Calculated properties

Q: What does r2SCAN+rVV10 give for the band of the antisymmetric deformation of GeH3 bonded to Si (4 modes per cell) at the reacting site after the step Ge2H6(g) → GeH3* + GeH3* (at the two atoms of one dimer (bare Si and bare Si)) on Si (001) (2×1 phase, H-capped elsewhere) (cell area 2.4 nm²) (remark: the product may have lower forms)?
A: The harmonic vibrational frequency of the band's lowest mode is 875 cm-1 and the harmonic wave number of the uppermost mode in the band is 880 cm-1.

Task: estimate the r2SCAN+rVV10 result for the band of the antisymmetric C-H stretch of CH3 bonded to N (the lower in wavenumber of 2 such; 3 modes per cell) at the reacting site before the step O-H* + O-Hf(NEtMe)3* → (O)2Hf(NEtMe)2* + HNEtMe (earlier: Hf(NEtMe)4 binds at O-H and loses NEtMe as HNEtMe) on a-SiO2 (4.1 OH/nm²) (cell area 1.5 nm²) (remark: such values missed their lab check in r2SCAN+rVV10; one small patch, and a learned potential made the glass).
Answer: harmonic vibrational frequency of the band's lowest mode 2998 cm-1 and harmonic wave number of the uppermost mode in the band 3011 cm-1

Q: What does r2SCAN+rVV10 give for the band of the scissor of NH2 bonded to Si (3 modes per cell) at the reacting site before the step N-H* + Si(nPr)Cl3 → N-Si(nPr)Cl2* + HCl on β-Si3N4(0001) covered with NH2 (6.0 nm⁻²) and NH (6.0 nm⁻²) (cell area 1.5 nm²) (remark: such values missed their lab check in r2SCAN+rVV10)?
A: The harmonic vibrational frequency of the band's lowest mode is 1524 cm-1, the harmonic wave number of the uppermost mode in the band is 1532 cm-1, the harmonic wavenumber ν̃ probed by a surface-normal electric field is 1531 cm-1 and the harmonic wavenumber ν̃ probed by an in-plane electric field is 1524 cm-1.

Q: What does r2SCAN+rVV10 give for the band of the Al-F stretch of F bonded to Al (the lower in wavenumber of 2 such; 9 modes per cell) on fluorinated α-Al2O3(1-102), with 8.2 terminal F and 8.2 bridging F per nm² (1.2 nm² cell) (remark: such values missed their lab check in r2SCAN+rVV10)?
A: The harmonic vibrational frequency of the band's lowest mode is 886 cm-1 and the harmonic wave number of the uppermost mode in the band is 908 cm-1.